Ag4Sr3BaP2As2 (Cm) by r2SCAN → mean distance from Sr to its 12 nearest neighbours 3.342 Å, mean distance from Ba to its 12 nearest neighbours 3.406 Å
Ba3Ca3Sr2Ta4O18 (P-6) by r²SCAN+D3(BJ) (remark: doubtful: the cell and its end members may not have kept one structure) → energy of mixing from Ba3SrTa2O9 and Ca3SrTa2O9 in the P63/m structure 33.94 meV/atom
ZnPbP2 (I-42d) by SevenNet-l3i5+D3(BJ) (machine-learned potential) → shear modulus (Hill average) 22.20 GPa, Young's modulus (Hill average) 58.76 GPa, elastic constant C11 71.99 GPa, elastic constant C12 44.29 GPa, elastic constant C13 46.06 GPa, elastic constant C33 84.28 GPa
CaSrBa2O8 (Immm) by RPA@r²SCAN → formation energy -2.08 eV per atom
Lu2La2S4TeSe (C2) by HISS → volume 30.8 Å³ per atom
Rb2CdF2Cl2 (I4/mmm), at 1.5 GPa by vdW-DF3-opt2 → lowest optical phonon at the zone centre (negative if imaginary) 56.62 cm⁻¹
Hg2Cd2SeS3 (C2) by PET-MAD-S 1.6 (machine-learned potential) → volume 26.6 Å³ per atom
half-Heusler GaPtTa by LDA → mean electron effective mass 0.18 electron masses
Ti2AlC (R-3m), -0.5% biaxial strain in the (11-20) plane by PET-OMat-S (machine-learned potential) → volume 13.9 Å³ per atom
SnPbLi2Cl6 (R3) by PBEsol → elastic Debye temperature 171.7 K
wolframite indium orthotantalate (P2/c), -0.5% biaxial strain in the (001) plane by optB86b-vdW → computed smallest direct gap 3.906 eV
SrMg2Ti2O7 (Imm2), -2% uniaxial strain along [100] by PBEsol → volume 11.0 Å³ per atom